## wurtzite MgSe (space group P63mc), +1.5% uniaxial strain along [1-100]
PBEsol on HSE06 bands + spin-orbit coupling results
electron mobility at 300 K (mean over directions): 289.8 cm²/(V s)
electron mobility at 300 K (along the stress): 304.4 cm²/(V s)
electron mobility at 300 K (across the stress, on average): 282.5 cm²/(V s)
hole mobility at 300 K (mean over directions): 21.64 cm²/(V s)
hole mobility at 300 K (along the stress): 11.20 cm²/(V s)
hole mobility at 300 K (across the stress, on average): 26.87 cm²/(V s)